Simulation summary

harmonic transition-state theory on r2SCAN+rVV10//rev-vdW-DF2 predicts that the splitting of Ni(PF$_3$)$_2$* into Ni(PF$_3$)* and PF$_3$* on the NiSi$_2$(111) surface with silicon as the outermost layer (remark: the same calculation in rev-vdW-DF2 missed its lab check on barriers) has a log10 of the forward rate constant in s⁻¹ (200 °C) of 2.7, a log10 of the forward rate constant in s⁻¹ (300 °C) of 4.4, a log10 of the forward rate constant in s⁻¹ (400 °C) of 5.6 and a log10 of the backward rate constant in s⁻¹ (300 °C, per site at unit coverages) of 4.2. harmonic transition-state theory on r2SCAN+rVV10//rev-vdW-DF2 predicts that the surface reaction MoOCl$_4$(ads) + SiH$_3$(ads) → MoOCl$_3$(ads) + SiH$_3$Cl(ads) on Si-terminated Mo$_3$Si(110) (remark: the same calculation in rev-vdW-DF2 missed its lab check on barriers; further bonds break past the saddle) has a log10 of the forward rate constant in s⁻¹ (200 °C, per site at unit coverages) of 4.3, a log10 of the forward rate constant in s⁻¹ (300 °C, per site at unit coverages) of 5.8, a log10 of the forward rate constant in s⁻¹ (400 °C, per site at unit coverages) of 6.9 and a log10 of the backward rate constant in s⁻¹ (300 °C, per site at unit coverages) of 1.6. harmonic transition-state theory on r2SCAN+rVV10//rev-vdW-DF2 gives the reaction CHC* → CH* + C* on Ru(0001) precovered with 3.9 CO per nm² (1.02 nm² cell) (remark: the same calculation in rev-vdW-DF2 missed its lab check on clean surfaces' barriers) a log10 of the forward rate constant in s⁻¹ (200 °C) of 1.5, a log10 of the forward rate constant in s⁻¹ (300 °C) of 3.5, a log10 of the forward rate constant in s⁻¹ (400 °C) of 4.9 and a log10 of the backward rate constant in s⁻¹ (300 °C, per site at unit coverages) of 1.1. harmonic transition-state theory on optB88-vdW//rev-vdW-DF2 gives the reaction Ir(CH2CHCHCH2)* + O* → Ir(CH2CHCCH2)* + OH* on Ir(211) (remark: the same calculation in rev-vdW-DF2 missed its lab check on barriers) a log10 of the forward rate constant in s⁻¹ (200 °C, per site at unit coverages) of -6.0, a log10 of the forward rate constant in s⁻¹ (300 °C, per site at unit coverages) of -2.6, a log10 of the forward rate constant in s⁻¹ (400 °C, per site at unit coverages) of -0.3 and a log10 of the backward rate constant in s⁻¹ (300 °C, per site at unit coverages) of 1.7. harmonic transition-state theory on r2SCAN+rVV10//rev-vdW-DF2 predicts that CHNH* dissociation to CH* + NH* on β-Mo$_2$N(001) (Mo/N termination) (remark: the same calculation in rev-vdW-DF2 missed its lab check on barriers) has a log10 of the forward rate constant in s⁻¹ (200 °C) of -4.4, a log10 of the forward rate constant in s⁻¹ (300 °C) of -1.3, a log10 of the forward rate constant in s⁻¹ (400 °C) of 0.9 and a log10 of the backward rate constant in s⁻¹ (300 °C, per site at unit coverages) of -9.4. harmonic transition-state theory on r2SCAN+rVV10//rev-vdW-DF2 predicts that the reaction MoCl5* + H* → MoCl4* + HCl* on Si-terminated tetragonal MoSi2(112) precovered with 7.3 H per nm² (1.24 nm² cell) (remark: the same calculation in rev-vdW-DF2 missed its lab check on clean surfaces' barriers; the layer rearranges into a higher form than its reference, and a lower one may exist; it may split as it lands; the surface itself rearranges; the barrier may be too low, as DFT didn't follow the whole path; DFT didn't follow the whole path; may be too fast, as any rise to the separated fragments isn't counted) has a log10 of the forward rate constant in s⁻¹ (200 °C, per site at unit coverages) of -13.3, a log10 of the forward rate constant in s⁻¹ (300 °C, per site at unit coverages) of -8.7 and a log10 of the forward rate constant in s⁻¹ (400 °C, per site at unit coverages) of -5.5. harmonic transition-state theory on RPBE//rev-vdW-DF2 gives H atom transfer from adsorbed CH$_3$NH to the Al-terminated RuAl(100) surface, leaving CH$_2$NH* a log10 of the forward rate constant in s⁻¹ (200 °C) of 0.2, a log10 of the forward rate constant in s⁻¹ (300 °C) of 2.4, a log10 of the forward rate constant in s⁻¹ (400 °C) of 4.0 and a log10 of the backward rate constant in s⁻¹ (300 °C, per site at unit coverages) of 7.3. harmonic transition-state theory on rev-vdW-DF2 predicts that CH$_3$C(CH)N* dissociation into CH$_3$CN* and CH* on Mo(110) (remark: this method missed its lab check on barriers) has a log10 of the forward rate constant in s⁻¹ (200 °C) of 7.2, a log10 of the forward rate constant in s⁻¹ (300 °C) of 8.3, a log10 of the forward rate constant in s⁻¹ (400 °C) of 9.0 and a log10 of the backward rate constant in s⁻¹ (300 °C, per site at unit coverages) of 1.4.